Calculated properties

At the r²SCAN+rVV10 level, wurtzite lanthanum mononitride shows a formation energy of -1.5 eV per atom. In experiments on LaN (NaCl type, Fm-3m), the formation enthalpy is -72 kcal/mol.

At the r²SCAN+rVV10 level, D022-Ga$_3$Ti shows a formation energy of -0.4 eV per atom.

At the rev-vdW-DF2 level, lead magnesium zinc chloride (PbMgZn$_3$Cl$_{12}$) (space group P312) shows a formation energy of -1.2 eV per atom.

At the rev-vdW-DF2 level, cesium bismuth telluride (Cs$_6$BiTe) (space group Amm2) shows a formation energy of -0.5 eV per atom.